Simulation summary

monoclinic HfO2 (space group P21/c), Sr on Hf's site next to interstitial H, charge -1 | r²SCAN | Bader charge of one Hf atom 4.0 Å from the defect center: 2.64 e | Bader charge of one O atom 4.9 Å from the defect center: -1.35 e